rhombohedral MgAl2S4 (R-3m), at a temperature of 600 K by r2SCAN+rVV10 -> lattice thermal conductivity within one 100 nm grain (a) 8.4 W/(m K), lattice thermal conductivity within one 100 nm grain (b) 8.4 W/(m K), lattice thermal conductivity within one 100 nm grain (c) 0.86 W/(m K)
triclinic Zr2MoO6 (P-1), at a temperature of 300 K by r2SCAN+U -> lattice thermal conductivity within one 100 nm grain (a) 14 W/(m K), lattice thermal conductivity within one 100 nm grain (b) 8.0 W/(m K), lattice thermal conductivity within one 100 nm grain (c) 9.9 W/(m K)